compound; space group; case; functional; a [Å]; lattice parameter b [Å]; c-axis lattice parameter [Å]; mean dopant–neighbour distance over the 6 closest atoms [Å]; per-atom volume change ΔV/V_0 [%]
Sc₅Al₂N₇; C2/m; C substitutional on N (site 3 of 4), with 14.3% carbon; r2SCAN; 10.35; 3.107; 9.445; 2.234; 1.675